crystal  system  method  remark  result
SiOCH model surface of methylated a-SiO2 (2.8 Si-CH3/nm², 1.4 OH/nm²)  reaction OH* + PhCOOH → C7H5O2* + H2O (PhCOOH = benzoic acid), 1.45 nm² cell, gas at 10 Pa  transition-state theory on rev-vdW-DF2//r²SCAN+rVV10  this method missed its lab check on sticking probabilities; one patch of a glass that a learned potential made; the slab may have a lower form  log10 of the site-normalised net rate (s⁻¹) at 150 °C, parallel reactions not considered -5.0; log10 of the site-normalised net rate (s⁻¹) at 250 °C, parallel reactions not considered -4.4; log10 of the site-normalised net rate (s⁻¹) at 350 °C, parallel reactions not considered -3.9; log10 of the site-normalised net rate (s⁻¹) at 450 °C, parallel reactions not considered -3.5
bare amorphous InGaZnO4  etch step *ZnBr + HBr(g) → *ZnBr-Br + H (on 1 O) (HBr splitting its H-Br bond; once the site has reacted with 1 HBr), at a site with one Zn that starts bonded to O at 1.95, O at 2.03, O at 2.04 and Br at 2.41 Å, 1.16 nm² cell  RPBE//r²SCAN+rVV10  not checked against measurements; a barrierless path may exist; one patch of a glass that a learned potential made  activation energy from the adsorbed state 0.09 eV; barrier height relative to the separated reactants 0.25 eV; reverse activation energy 0.63 eV; effective activation energy Ea,eff (greatest rise from any state to any later state) 0.25 eV
F2 on hydroxylated monoclinic HfO2(-111) with 2.3 terminal and 2.3 bridging OH per nm²  coverage 0.76 per nm², intact  RPBE-D3//r²SCAN+rVV10  not checked against measurements; at best metastable, as a reacted form is lower in r2SCAN+rVV10  energy of adsorption, negative when adsorption is favorable -0.15 eV
the reaction CH3C(CH2)O* → CH2C(CH2)O* + H* on Ru(10-15)  -  r²SCAN+rVV10//rev-vdW-DF2  not checked against measurements  ΔrE for separately adsorbed species -0.44 eV